DFT results

crystal & symmetry & case & method & theoretical band gap Eg [eV] & measured \\
\hline
TiZrSe2Te2 & P2/m & 2D sheet, 2-layer slab & HSE06+D3(BJ) & 0.0 & - \\
Ba2Si & Pnma & - & HSE06 & 0.3 & - \\
InZn2Sb2 & P-3m1 & (11-20) surface, 6.5 Å thick layer & PBEsol & 0.0 & - \\
CdPb2S3 & Imm2 & (100) surface, 10.6 Å thick layer & SCAN+rVV10 & 0.5 & - \\
SnTe5 & - & (100) film, about 11 Å thick, with Se for the outermost Te & SOGGA & 0.0 & - \\
Y8IrZn2 & C2/m & (100) surface, 8.4 Å film & HSE12s & 0.0 & - \\
Pd3AuSb8 & R-3 & (0001) surface, 7.5 Å film & r2SCAN & 0.0 & - \\
AgCoHf4 & P4/mmm & (110) surface, 4.5 Å thick layer & HSE06 & 0.0 & - \\
AlIn2Zr3 & P4/mmm & - & LDA & 0.0 & - \\
Zn2Cu3Mg & P6_3/mmc & (10-10) surface, 3.6 Å thick layer & WC & 0.0 & - \\
ordered TaSi0.5Ge1.5 & Amm2 & - & HSE06 & 0.0 & TaSi0.5Ge1.5 (alloy): band gap = 0 eV (metallic, no gap) \\
CuAg2Mg & I4/mmm & - & HSE06 & 0.0 & - \\
Ga3NiCo2 & P-3m1 & (10-10) surface, 7.0 Å thick layer & HSE06 & 0.0 & - \\
Mg2SrAs2 & P-3m1 & (11-20) surface, 17.6 Å thick layer & HSE06 & 2.0 & - \\
ThSb & - & film, in (110) orientation,, t ≈ 11 Å, outermost Th atoms replaced with Gd & HISS & 0.0 & - \\
CdZnMg2S4 & Cm & - & GLLB-SC & 4.0 & - \\
In3Hf2Mg & P4/mmm & (110) surface, 6.6 Å thick layer & PBEsol & 0.0 & - \\
IrAsTe & P2_1/c & - & SCAN+rVV10 & 0.2 & - \\
P2S3 & Pmn2_1 & 2D sheet, 4-layer slab & HSE06+D3 & 3.4 & - \\
ScCsGeBr6 & P312 & (11-20) surface, 7.0 Å thick layer & HSE06 & 4.3 & - \\
BiZrSc & - & film, in (001) orientation,, about 8 Å thick, orientation given in the ordered crystal's axes, with lithium in place of the outermost scandium & LDA & 0.0 & - \\
In3ZrHf2 & Cmmm & - & r2SCAN+SOC & 0.0 & - \\
Sr6HfO8 & Fm-3m & - & TASK & 5.6 & - \\
Tl4C2Se5S & P1 & - & HSE06 & 2.1 & - \\
alpha-Mg2C3 & - & (001) surface, 5.6 Å thick layer & HSE06 & 1.4 & - \\
Ge2SSe3 & P-1 & - & HSE06+D3(BJ) & 0.0 & - \\
UWB4 & Cmmm & - & HSE03 & 0.0 & - \\
Mn3Sb & - & film, in (111) orientation,, t ≈ 9 Å, outermost Mn atoms replaced with Ni & PBEsol+DMFT & 0.0 & - \\
Cr5W & C2/m & (100) surface, 8.6 Å thick layer & AM05 & 0.0 & - \\
NaPSe3 & C2/m & (010) surface, 7.7 Å film & HSE06 & 2.1 & - \\
ordered Si0.5Ge0.5S & C2 & - & HSE06+D3 & 1.0 & - \\
chalcopyrite ZnGeN2 & - & (110) surface, 4.8 Å thick layer & HSEsol & 2.5 & bulk ZnGeN2 (orthorhombic, Pna21): band gap = 3.3 eV \\